Calculated properties

## monoclinic zirconia, complex of a silicon-for-zirconium substitution and a tantalum-for-zirconium substitution, charge 0, spin 1/2, about C1 symmetry, nucleus: Si with 3 O at 1.66 to 1.69 Å, part of the defect and with the most spin
DD-PBE0 on HSE06 geometries results
remark: this charge is never the stable one; the isotropic part lacks core polarization
isotropic ²⁹Si hyperfine parameter A_iso: -1609 MHz
anisotropic part b of the silicon-29 hyperfine interaction (where A∥ = a + 2b): -59.6 MHz

## zinc-blende indium phosphide in F-43m, complex of a phosphorus-on-indium antisite and a silicon-for-indium substitution, charge +2, spin 1/2, about Cs symmetry, nucleus: Si with 4 P at 2.28 to 2.30 Å, part of the defect, 2.28 Å from the atom with the most spin
hybrid DFT (HSE06) results
remark: the isotropic part lacks core polarization
isotropic ²⁹Si hyperfine parameter A_iso: -21.6 MHz
anisotropic part b of the silicon-29 hyperfine interaction (where A∥ = a + 2b): -3.71 MHz

## zinc-blende Si0.5Ge0.5, complex of a boron-for-germanium substitution and an interstitial fluorine atom, an ordered alloy, charge -1, spin 1/2, about Cs symmetry, nucleus: Si with 4 Ge at 2.39 to 2.40 Å, 5.51 Å from the atom with the most spin
PBEsol on HSE06 geometries results
remark: this charge is never the stable one; probably depends on the cell's size; the isotropic part lacks core polarization
isotropic ²⁹Si hyperfine parameter A_iso: -38.7 MHz
anisotropic part b of the silicon-29 hyperfine interaction (where A∥ = a + 2b): -2.91 MHz

## alpha-quartz silica, complex of a germanium-for-silicon substitution and an interstitial copper atom, charge +2, spin 1/2, about C1 symmetry, nucleus: Si with 4 O at 1.57 to 1.69 Å, 2.75 Å from the atom with the most spin
PBEsol on HSE06 geometries results
remark: the isotropic part lacks core polarization
isotropic ²⁹Si hyperfine parameter A_iso: 4.82 MHz
anisotropic part b of the silicon-29 hyperfine interaction (where A∥ = a + 2b): -0.41 MHz

## silicon-I, complex of a substitutional selenium atom and an interstitial nickel atom, charge +1, spin 1/2, about Cs symmetry, nucleus: Si with 4 Si at 2.35 to 2.36 Å, 5.8 Å from the atom with the most spin, mean of 2 alike
DD-PBE0 on HSE06 geometries results
remark: probably depends on the cell's size; the isotropic part lacks core polarization
isotropic ²⁹Si hyperfine parameter A_iso: -16.3 MHz
anisotropic part b of the silicon-29 hyperfine interaction (where A∥ = a + 2b): -0.50 MHz

## Si2N2O in Cmc21, Mn on Si's site, charge +1, spin 1, about C1 symmetry, nucleus: Si with 1 O at 1.61 Å and 3 N at 1.71 to 1.76 Å, 3.0 Å from the atom with the most spin, mean of 2 alike
r2SCAN on HSE06 geometries results
remark: the isotropic part lacks core polarization
isotropic ²⁹Si hyperfine parameter A_iso: -8.31 MHz
anisotropic part b of the silicon-29 hyperfine interaction (where A∥ = a + 2b): -1.11 MHz

## zinc-blende gallium arsenide in F-43m, complex of a silicon-for-arsenic substitution and a gallium vacancy, charge -1, spin 1/2, about Cs symmetry, nucleus: Si with 3 Ga at 2.40 Å, part of the defect, 4.15 Å from the atom with the most spin
hybrid DFT (HSE06) results
remark: this charge is never the stable one; the isotropic part lacks core polarization
isotropic ²⁹Si hyperfine parameter A_iso: -1.56 MHz
anisotropic part b of the silicon-29 hyperfine interaction (where A∥ = a + 2b): 0.77 MHz

## 4H-silicon carbide, beryllium-for-carbon substitution, 4H polytype, charge +3, spin 1/2, on the quasi-cubic site of C, about C1 symmetry, nucleus: Si with 3 C at 1.84 to 1.93 Å and 1 Be at 2.37 Å, 3.15 Å from the atom with the most spin
hybrid DFT (HSE06) results
remark: the isotropic part lacks core polarization
isotropic ²⁹Si hyperfine parameter A_iso: -47.7 MHz
anisotropic part b of the silicon-29 hyperfine interaction (where A∥ = a + 2b): -7.03 MHz

## tetragonal hafnium silicate (HfSiO4) in I4_1/amd, complex of a titanium-for-hafnium substitution and an interstitial hydrogen atom, charge 0, spin 1/2, about C1 symmetry, nucleus: Si with 4 O at 1.60 to 1.69 Å, 3.86 Å from the atom with the most spin
DD-PBE0 on HSE06 geometries results
remark: the isotropic part lacks core polarization
isotropic ²⁹Si hyperfine parameter A_iso: -1.42 MHz
anisotropic part b of the silicon-29 hyperfine interaction (where A∥ = a + 2b): -0.34 MHz

## m-hafnium oxide, complex of a carbon-for-oxygen substitution and a silicon-for-hafnium substitution, charge -1, spin 1/2, on the O site with 4 Hf at a mean 2.20 Å, about C1 symmetry, nucleus: Si with 3 O at 1.66 to 1.74 Å and 1 C at 1.85 Å, part of the defect, 1.85 Å from the atom with the most spin
r2SCAN on HSE06 geometries results
remark: this charge is never the stable one; the isotropic part lacks core polarization
isotropic ²⁹Si hyperfine parameter A_iso: 46.9 MHz
anisotropic part b of the silicon-29 hyperfine interaction (where A∥ = a + 2b): -1.52 MHz

## beta-silicon nitride in P6_3/m, silver-for-silicon substitution, charge -2, spin 1/2, about Cs symmetry, nucleus: Si with 4 N at 1.66 to 1.75 Å, 3.13 Å from the atom with the most spin
DD-PBE0 on HSE06 geometries results
remark: the isotropic part lacks core polarization
isotropic ²⁹Si hyperfine parameter A_iso: 13.1 MHz
anisotropic part b of the silicon-29 hyperfine interaction (where A∥ = a + 2b): -1.36 MHz

## wurtzite aluminum nitride, complex of a silicon-for-aluminum substitution and a nitrogen self-interstitial, charge +1, spin 1/2, about Cs symmetry, nucleus: Si with 4 N at 1.70 to 1.76 Å, part of the defect, 1.7 Å from the atom with the most spin
DD-PBE0 on HSE06 geometries results
remark: the isotropic part lacks core polarization
isotropic ²⁹Si hyperfine parameter A_iso: 19.6 MHz
anisotropic part b of the silicon-29 hyperfine interaction (where A∥ = a + 2b): 0.81 MHz